DFT results

Compound  Case  Method  Remark  Reaction barrier from the adsorbed state [eV]
OH-terminated amorphous SiO2 (4.1 OH nm⁻²)  reaction [C2H3O2]* + Ru(EtCp)(dmpd) → dmpd* + [C2H3O2]Ru(EtCp)* (Ru(EtCp)(dmpd) = (2,4-dimethylpentadienyl)(ethylcyclopentadienyl)ruthenium) at a full inhibitor layer of acetic acid (bound by AcOH + OH* → C2H3O2* + H2O; 3.4 per nm²), 1.45 nm² cell  ωB97M-V//r2SCAN+rVV10  not checked against measurements; a higher saddle may lie on the way; crowded by its periodic images; from a constrained structure, not a true saddle; one patch of a glass that a learned potential made; the slab has a lower form  3.02